| crystal | theory | remark | result |
|---|---|---|---|
| one F atom replacing one O atom in amorphous In-Ga oxide (In:Ga atomic ratio 1:5) | HISS | a learned potential made the glass; not checked against measurements | SD over sites of the energy of incorporation from ½F$_{2}$ into an existing oxygen vacancy (charge +2 before, +1 after, Fermi level at the conduction band edge) 0.81 eV |
| one N atom replacing one O atom in amorphous Ga-Zn oxide (Ga:Zn atomic ratio 5:1) | DFT-r2SCAN | a learned potential made the glass; not checked against measurements, and a related check on crystals missed | SD over sites of the energy of incorporation from ½N$_{2}$ into an existing oxygen vacancy (charge 0 before, -1 after, Fermi level at the conduction band edge) 0.41 eV |
| one F atom replacing one O atom in amorphous In-Zn oxide (In:Zn atomic ratio 1:2) | HISS | a learned potential made the glass; not checked against measurements | SD over sites of the energy of incorporation from ½F$_{2}$ into an existing oxygen vacancy (charge +2 before, +1 after, Fermi level at the conduction band edge) 0.87 eV |